Computed values

- RbB2AsO6 (space group R-3): r2SCAN calculated density 3.77 g/cm^3, decomposition energy (negative if stable) 53 meV atom⁻¹, cohesion energy 5.38 eV atom⁻¹